DFT results

r2SCAN meta-GGA gives ZnCaSrP$_{2}$ [Cmc2$_{1}$] a shortest Zn–P bond length of 2.37 Å, a shortest Ca–P bond length of 2.95 Å and a shortest Sr–P bond length of 3.03 Å.
r2SCAN meta-GGA predicts that BaUO$_{6}$PF [P2$_{1}$/c] has a shortest P–O bond length of 1.51 Å, a shortest U–O bond length of 1.79 Å, a shortest U–F bond length of 2.39 Å and a shortest Ba–O bond length of 2.67 Å.
r2SCAN+rVV10 gives PuCuRbTe$_{2}$Se [P2$_{1}$/m] a shortest Cu–Te bond length of 2.61 Å, a shortest Pu–Se bond length of 2.86 Å and a shortest Rb–Se bond length of 3.44 Å.
r2SCAN+rVV10 gives Zn$_{2}$K$_{2}$SbAs [P$\bar{6}$m2] a shortest Zn–As bond length of 2.52 Å, a shortest Zn–Sb bond length of 2.52 Å and a shortest K–Zn bond length of 3.53 Å.
r2SCAN meta-GGA gives YbRu4B4 [I41/acd] a distance between nearest boron atoms of 1.80 Å, a shortest Ru–B bond length of 2.12 Å and a shortest Yb–Ru bond length of 2.89 Å.
r2SCAN+U+rVV10 predicts that Sn$_{2}$FeO$_{2}$Cl$_{2}$ [C2/m] has a shortest Fe–O bond length of 2.02 Å, a shortest Sn–O bond length of 2.20 Å and a shortest Fe–Cl bond length of 2.54 Å.
r2SCAN meta-GGA gives ZrAgTeO$_{6}$ [C2/c] a shortest Te–O bond length of 1.90 Å, a shortest Zr–O bond length of 2.04 Å and a shortest Ag–O bond length of 2.15 Å.
r2SCAN+rVV10 gives C$_{16}$H$_{20}$CoN$_{14}$ [P$\bar{1}$] a shortest N–H bond length of 1.02 Å, a shortest C–H bond length of 1.09 Å, a shortest C–N bond length of 1.17 Å and a shortest Co–N bond length of 2.06 Å.
r2SCAN+rVV10 predicts that ScY$_{3}$Ba$_{3}$Se$_{8}$ [R$\bar{3}$m] has a shortest Sc–Se bond length of 2.80 Å, a shortest Y–Se bond length of 2.87 Å and a shortest Ba–Se bond length of 3.21 Å.
r2SCAN meta-GGA predicts that Ga$_{4}$Pd$_{2}$CoLa [R$\bar{3}$m] has a shortest Co–Ga bond length of 2.52 Å, a shortest Pd–Ga bond length of 2.56 Å and a shortest La–Ga bond length of 3.13 Å.
r2SCAN meta-GGA gives ZnCo$_{2}$Ti$_{3}$ [P4/mmm] a shortest Ti–Co bond length of 2.58 Å and a shortest Ti–Zn bond length of 2.71 Å.
r2SCAN+rVV10 predicts that SnNa$_{2}$SiS$_{4}$ [Pmn2$_{1}$] has a shortest Si–S bond length of 2.12 Å, a shortest Sn–S bond length of 2.50 Å and a shortest Na–S bond length of 2.69 Å.
r2SCAN meta-GGA gives Al$_{5}$Ag$_{6}$ [P1] a shortest Ag–Al bond length of 2.73 Å.
r2SCAN+rVV10 predicts that TcTl$_{2}$Br$_{2}$F$_{4}$ [C2/m] has a shortest Tc–F bond length of 1.94 Å, a shortest Tc–Br bond length of 2.53 Å and a shortest Tl–F bond length of 2.81 Å.
r2SCAN meta-GGA gives Mg2Rh2Ge [P4/mbm] a shortest Rh–Ge bond length of 2.38 Å and a shortest Mg–Rh bond length of 2.69 Å.
r2SCAN+rVV10 predicts that Mg2ZrN2 [P-3m1] has a shortest Mg–N bond length of 2.23 Å and a shortest Zr–N bond length of 2.24 Å.